Calculated properties

Calculations on gaseous SiH2I⁻ (singlet, anion of: iodosilyl radical) with ωB97X-D3(BJ) yield a zero-point energy of 0.406 eV. Calculations on gaseous Sb2 (name: diantimony) with ωB97X-D3(BJ) yield a zero-point energy of 0.021 eV and a harmonic vibrational wavenumber of 335 1/cm. With DFT-r2SCAN, we obtain for Al self-diffusion in bulk Al (remark: this method missed its lab check) a migration barrier of the Al vacancy of 0.77 eV and a migration barrier of the Al self-interstitial of 0.14 eV. With r²SCAN+rVV10 on rescaled r²SCAN geometries, we obtain for the V_Ru–Ar complex in cubic RuAl (space group Pm-3m, cubic) (Ar coordinated by 8 Al and 6 Ru) (remark: not checked against measurements; the small cell strains the interstitial, raising its energy) a ZPE-uncorrected E_bind(Ar_i–vacancy) with attraction taken as positive of 6.08 eV and an Ar–vacancy binding energy (relative to interstitial Ar, positive for attraction, with r2SCAN ZPE correction) of 6.10 eV.